DFT results

According to DFT (r2SCAN), TiB on c-BN(001) has an interface energy of 3.51 J/m2.

At the r2SCAN+rVV10 with HSE06 band edges level, an Au(001)/MgGa2O4(001) stack shows a Φ_Bn of 1.45 eV.

According to r2SCAN+rVV10, the LaZn5(11-21) [P6/mmm]/LaP(100) [Fm-3m] interface (remark: this method failed a lab check: work of separation) has an interfacial work of separation of 1.30 J/m2.

At the DFT (r2SCAN) level, ScPt3 on BP(001) shows an interface energy of 1.16 J/m2.

At the r2SCAN+rVV10 level, the Pb2ZrTiO6(110) [I4mm] [perovskite (100)]/Ga2AsP(100) [P-4m2] [zincblende (110)] interface shows an interfacial work of separation of 0.91 J/m2, a minimum interfacial distance of 1.89 Å and an interfacial dipole energy of -1.74 eV.

According to r2SCAN+rVV10, a Pd(001)/B-terminated TiB2(0001) stack has an interface distance d_int of 1.76 Å.

At the r2SCAN+rVV10 level, Cmcm Zr3AlN(001) on Fm-3m HfO2(111) (remark: this method failed a lab check: work of separation) shows an interfacial work of separation of 1.84 J/m2.

At the r2SCAN+rVV10 level, the Nb2Se3(10-1) [P21/m]/RuSi(100) [P213] interface (remark: this method failed a lab check: work of separation) shows an interfacial work of separation of 1.26 J/m2.

At the r2SCAN+rVV10 level, the ScCl3(0001) [R-3]/MoS2(0001) [P63/mmc] interface shows an interfacial work of separation of 0.23 J/m2, a minimum interfacial distance of 3.47 Å and an interfacial dipole energy of -0.05 eV.

At the r2SCAN+rVV10 with HSE06 band edges level, the Ta(111)/single-layer SnS contact (remark: the sheet didn't stay whole; this method failed a lab check: a barrier's change between two contacts, against spectra) shows a Φ_Bn of 0.976 eV and a Φ_Bp of 1.161 eV.

According to r2SCAN+rVV10, the SrZrO3(001) [Pnma]/single-layer WSe2 interface (remark: this method missed its lab check) has a bulk static ε_zz of the film material (z along the film normal) of 31.2 and an ion-clamped dielectric constant of the film's bulk crystal perpendicular to the film plane of 4.29.

At the r2SCAN+rVV10 level, Pmc21 ScAlN2(010) on Fm-3m Rh(100) (remark: this method missed its lab check) shows an out-of-plane static ε_r of the film of 9.85.

According to r2SCAN+rVV10, the Zr(0001) [P63/mmc]/GeTe(111) [Fm-3m] interface (remark: this method failed a lab check: work of separation) has an interfacial work of separation of 2.50 J/m2.

At the r2SCAN with HSE06 band edges level, Ni5Ga3 on β-Ga2O3(100) (remark: this method failed its lab check) shows a Φ_Bn of 0.52 eV and a Φ_Bp of 3.67 eV.

According to r2SCAN+rVV10 with HSE06 band edges, Fm-3m CaS(100) on P42/nmc ZrO2(001) has a ΔE_v (CaS relative to ZrO2) of 2.88 eV and a ΔE_c (CaS relative to ZrO2) of 0.58 eV.

At the DFT (r2SCAN) level, crystalline Ir3Au on amorphous ZrO2 (remark: a learned potential made the glass) shows a vacuum work function of the electrode cleaved from the insulator of 5.486 eV and a work of separation with slabs frozen at the interface geometry of 1.456 J/m2.

At the DFT (r2SCAN) level, crystalline Mo3WN4 deposited on a-ZrO2 (remark: a learned potential made the glass) shows a vacuum work function of the electrode cleaved from the insulator of 4.869 eV and a work of separation with slabs frozen at the interface geometry of 2.929 J/m2.

At the r2SCAN+rVV10 level, P-6m2 InSe(0001) on Fm-3m K2PdCl6(111) shows an interfacial work of separation of 0.25 J/m2, a minimum interfacial distance of 3.40 Å and an interfacial dipole energy of -0.19 eV.

According to r2SCAN+rVV10, the Ti6Ge5(010) [Ibam]/CoSi(110) [P213] interface has an interfacial work of separation of 2.85 J/m2, a minimum interfacial distance of 2.24 Å and a ΔΦ (Ti6Ge5 relative to CoSi) of -1.12 eV.

According to r2SCAN+rVV10 with HSE06 band edges, P213 RuSi(110) on P63mc BeO(11-20) has a ΔE_v (RuSi relative to BeO) of 4.82 eV and a ΔE_c (RuSi relative to BeO) of -4.07 eV.

At the r2SCAN+rVV10 level, the GeSb2Te4(0001) [R-3m]/HfO2(101) [P42/nmc] interface shows an interfacial work of separation of 0.33 J/m2, a minimum interfacial distance of 3.23 Å and an interfacial dipole energy of -0.16 eV.

According to r2SCAN with HSE06 band edges, HfNi2Si2 on AlGaN2(0001) (remark: this method failed its lab check) has a Φ_Bn of 1.05 eV and a Φ_Bp of 3.13 eV.

According to r2SCAN+rVV10 with HSE06 band edges, the PaN(110) [Fm-3m]/TiCoSb(110) [F-43m] interface (remark: this method failed a lab check: a barrier's change between two metals on one substrate) has a Φ_Bn of 0.63 eV and a Φ_Bp of 0.77 eV.

According to r2SCAN+rVV10 with HSE06 band edges, the La(0001) [P63/mmc]/FeP2(001) [Pnnm] interface (remark: this method failed a lab check: a barrier's change between two metals on one substrate) has a Φ_Bn of 0.82 eV and a Φ_Bp of 0.79 eV.

At the r2SCAN+rVV10 with HSE06 band edges level, the PdTe(0001) [P63/mmc]/NiTiO3(0001) [R-3] interface (remark: this method failed a lab check: a barrier's change between two metals on one substrate) shows a Φ_Bn of 2.17 eV and a Φ_Bp of 2.00 eV.

At the r2SCAN with hybrid band edges level, the interface between a-Ga0.6Ge0.4O1.24N0.31 and GaN (remark: a learned potential made the glass) shows a hole barrier height of 0.575 eV.

According to DFT (r2SCAN), amorphous Si0.7Tm0.3O1.85 on GaN (remark: a learned potential made the glass) has a dielectric film density of 3.991 g cm⁻³ and an optical dielectric constant of the insulator of 2.495.

According to r2SCAN+rVV10, the PrPt2(100) [Fd-3m]/ScAl3(100) [Pm-3m] interface has an interfacial work of separation of 3.29 J/m2, a minimum interfacial distance of 2.43 Å and a ΔΦ (PrPt2 relative to ScAl3) of -0.16 eV.

According to DFT (r2SCAN), ZrRuSi on Cd2SeTe(001) has an interface energy of 0.49 J/m2.

According to r2SCAN+rVV10 with HSE06 band edges, P-3m1 Ag2BaS2(10-11) on F-43m AlAs(110) has a ΔE_v (Ag2BaS2 relative to AlAs) of -0.25 eV and a ΔE_c (Ag2BaS2 relative to AlAs) of -0.25 eV.

At the r2SCAN+rVV10 level, P-62m Pt2Ge(10-10) on Pc Ag2ZnSiO4(010) (remark: this method failed a lab check: work of separation) shows an interfacial work of separation of 1.71 J/m2.

At the DFT (r2SCAN) level, ErAu on Si(111) shows an interface energy of 0.20 J/m2.